Crystal; Symmetry; Case; Functional; Remark; Result
tetragonal NbTlK3O3F3; No. 107; -; r²SCAN+rVV10; -; net magnetization 0.00 μB per atom
cubic Ge15Si8; No. 223; -; r²SCAN+rVV10; -; "modulus of elasticity in shear 46 GPa; Young modulus 113 GPa"
W8O23(O2); P1; -; r2SCAN; -; net magnetization 0.00 μB per atom
hexagonal AlCuCa; No. 187; -; r2SCAN; -; "modulus of elasticity in shear 19 GPa; Young modulus 51 GPa"
monoclinic Nb42Hf7Ge23; No. 6; -; r2SCAN; -; compression modulus 178 GPa
SrRuH8; I41/acd; -; r2SCAN; -; "theoretical density 3.53 g/cm³; signed distance to the hull of all other phases (positive above) 21 meV atom⁻¹; cohesive energy of the solid 2.97 eV per atom"
tetragonal RhSc2; No. 139; -; r2SCAN; -; volume 19.4 Å3/atom
monoclinic Zr2Sc2C3; No. 12; -; r2SCAN; -; E_f -0.80 eV per atom
monoclinic NbAlSe2I5; No. 12; -; rev-vdW-DF2; -; volume 34.9 Å3/atom
(0001)-oriented rhombohedral Sc5N4 surface; No. 166; -; r²SCAN+rVV10; -; specific surface energy 1.87 J m-2
triclinic Nb2Sb3S4; No. 2; -; r²SCAN+D4; the magnetic order is undecided; net magnetization 0.00 μB per atom
CaAlRhO4; Pnma; (101) surface; r2SCAN; -; specific surface energy 1.77 J m-2
LaMgAlSiN4; I-4; -; r2SCAN; -; volume 12.2 Å3/atom
orthorhombic La4GeTe4; No. 64; -; r²SCAN+D4; -; compression modulus 53 GPa
Ca15PoS14; Immm; neutral S vacancy; r²SCANh; -; change in total supercell magnetisation on introducing a vacancy 0.00 μB
triclinic Al16O23; No. 1; -; r2SCAN; -; net magnetization 0.00 μB per atom
cubic GaBiBa2O6; No. 225; start: HSE06; G0W0 from HSE06; -; "minimum direct G0W0 band gap (HSE06 starting point) 0.90 eV; Eg^dir − Eg (HSE06+G0W0) 0.00 eV"
orthorhombic ZnHgSe2; No. 33; -; r²SCAN+rVV10; -; "theoretical density 6.92 g/cm³; signed distance to the hull of all other phases (positive above) 20 meV atom⁻¹; cohesive energy of the solid 2.48 eV per atom"
tetragonal NbTi14GaO32; No. 119; spin polarization neglected; r²SCAN+U; -; E_f -3.21 eV per atom
trigonal AgCs6I5; No. 164; H_{i} defect; the study of a defect (r²SCAN+rVV10, against HSE06's band edges); -; "ΔEf of the defect at midgap under optimal growth conditions for its formation 1.29 eV; formation energy of H_i⁺ at the VBM -0.16 eV"
(101)-oriented tetragonal Pt4Rh surface; No. 87; -; r2SCAN; -; specific surface energy 2.14 J m-2
hexagonal Bi7Rb3O9Te3; No. 173; -; r2SCAN; -; high-frequency dielectric constant ε∞ (r2SCAN) 5.07
monoclinic FeTaO4 (iron orthotantalate); No. 13; (010) surface plane; r2SCAN; -; valence band maximum below the vacuum level 6.92 eV
monoclinic MgCuAgSiS4; No. 7; -; HSE06; -; "computed min. direct gap 3.19 eV; computed Eg^SOC 3.13 eV; theoretical density 3.58 g/cm³; signed distance to the hull of all other phases (positive above) -8 meV atom⁻¹"